{"compound": "Ba2Cu3Sn5", "space_group": "Ibam", "system": "(1 3 0) surface plane", "method": "DFT (r2SCAN)", "surface formation energy [J/m²]": 0.6}
{"compound": "Zr5Al3", "space_group": "I4/mcm", "system": "(3 1 0) surface plane", "method": "DFT (r2SCAN)", "surface formation energy [J/m²]": 1.9}
{"compound": "ScPt2In2", "space_group": "P-3m1", "system": "(01-11) surface plane", "method": "r²SCAN+rVV10", "surface formation energy [J/m²]": 1.4}
{"compound": "CaSi2O5", "space_group": "Pbam", "system": "(0 2 1) surface plane", "method": "DFT (r2SCAN)", "surface formation energy [J/m²]": 1.0}
{"compound": "TbFeB", "space_group": "Pnma", "system": "(1 0 3) surface plane", "method": "DFT (r2SCAN)", "surface formation energy [J/m²]": 1.5}
{"compound": "Hf2CuGa3", "space_group": "Cm", "system": "(20-1) surface", "method": "r²SCAN+rVV10", "surface formation energy [J/m²]": 1.9}
{"compound": "Cs4RuO5", "space_group": "C2", "system": "(1 1 -1) surface plane", "method": "DFT (r2SCAN)", "surface formation energy [J/m²]": 0.2}
{"compound": "ScHf2NbCo8", "space_group": "R3m", "system": "(01-18) surface plane", "method": "DFT (r2SCAN)", "surface formation energy [J/m²]": 2.5}
{"compound": "Mg3CuGa3", "space_group": "C2/m", "system": "(0 0 1) surface plane", "method": "DFT (r2SCAN)", "surface formation energy [J/m²]": 0.9}
{"compound": "Pr3GaTe2", "space_group": "Fddd", "system": "(0 1 0) surface plane", "method": "r²SCAN+rVV10", "surface formation energy [J/m²]": 0.7}
{"compound": "Rh8Ir", "space_group": "I4/mmm", "system": "(301) surface", "method": "DFT (r2SCAN)", "surface formation energy [J/m²]": 2.3}
{"compound": "Sc2BiSe", "space_group": "P63/mmc", "system": "(10-11) surface plane", "method": "DFT (r2SCAN)", "surface formation energy [J/m²]": 0.8}
{"compound": "Ti2Mo2C3", "space_group": "C2/m", "system": "(31-1) surface", "method": "DFT-PBEsol", "surface formation energy [J/m²]": 2.2}
{"compound": "NiSi2", "space_group": "Fm-3m", "system": "(331) surface, no spin", "method": "DFT (r2SCAN)", "surface formation energy [J/m²]": 1.2}
{"compound": "Cs2Bi2O5", "space_group": "P1", "system": "(0 0 1) surface plane", "method": "DFT (r2SCAN)", "remark": "may be polar", "surface formation energy [J/m²]": 0.3}
{"compound": "Pr3Co13B2", "space_group": "P6/mmm", "system": "(11-22) surface plane", "method": "DFT (r2SCAN)", "surface formation energy [J/m²]": 1.8}
{"compound": "GdSn", "space_group": "Cmcm", "system": "(1 0 1) surface plane", "method": "DFT (r2SCAN)", "surface formation energy [J/m²]": 0.9}
{"compound": "Sc3Se3S", "space_group": "Cm", "system": "(1 0 1) surface plane", "method": "DFT (r2SCAN)", "surface formation energy [J/m²]": 0.6}
{"compound": "Al2Si2O7", "space_group": "C2/c", "system": "(1 1 -1) surface plane", "method": "r²SCAN+rVV10", "surface formation energy [J/m²]": 1.3}
{"compound": "La3Sb2O", "space_group": "Pnma", "system": "(0 0 1) surface plane", "method": "r²SCAN+rVV10", "surface formation energy [J/m²]": 0.8}
{"compound": "Fe8Si", "space_group": "C2/m", "system": "(2 0 1) surface plane", "method": "DFT (r2SCAN)", "surface formation energy [J/m²]": 2.5}
{"compound": "Mg5Rh2", "space_group": "P63/mmc", "system": "(11-20) surface plane", "method": "DFT-PBEsol", "surface formation energy [J/m²]": 1.2}
{"compound": "MnCo2Ga3", "space_group": "P4/mmm", "system": "(1 1 1) surface plane", "method": "DFT (r2SCAN)", "surface formation energy [J/m²]": 1.6}
{"compound": "NbVCr", "space_group": "Imma", "system": "(0 1 0) surface plane", "method": "DFT (r2SCAN)", "surface formation energy [J/m²]": 2.8}
{"compound": "NaSr2NdTi4O12", "space_group": "P-42m", "system": "(211) surface", "method": "r²SCAN+rVV10", "surface formation energy [J/m²]": 1.4}
{"compound": "In2VO5", "space_group": "Pnma", "system": "(1 0 0) surface plane", "method": "DFT (r2SCAN)", "surface formation energy [J/m²]": 1.1}
{"compound": "GdTaO4", "space_group": "P2/c", "system": "(1 1 -1) surface plane", "method": "DFT (r2SCAN)", "surface formation energy [J/m²]": 0.9}
{"compound": "Sr3SiO5", "space_group": "I4/mcm", "system": "(1 0 0) surface plane", "method": "DFT (r2SCAN)", "surface formation energy [J/m²]": 1.1}
{"compound": "Cu2BeSnS4", "space_group": "I-4", "system": "(1 1 0) surface plane", "method": "r²SCAN+rVV10", "surface formation energy [J/m²]": 1.1}
{"compound": "Ba3LaTl4", "space_group": "P4/mmm", "system": "(1 0 3) surface plane", "method": "DFT (r2SCAN)", "surface formation energy [J/m²]": 0.6}
{"compound": "In3GaP4", "space_group": "P-43m", "system": "(311) surface", "method": "r²SCAN+rVV10", "surface formation energy [J/m²]": 0.7}
{"compound": "BaMgTe2", "space_group": "Pnma", "system": "(111) surface", "method": "r²SCAN+rVV10", "surface formation energy [J/m²]": 0.6}